DFT results

At the r2SCAN meta-GGA level, orthorhombic Ag2CdGeS2Se2 (Fmm2) shows a CBM effective mass of 0.10 mₑ.

According to r2SCAN meta-GGA, orthorhombic Sc6GaN7 (Immm) (remark: doubtful) has a CBM effective mass of 0.29 mₑ.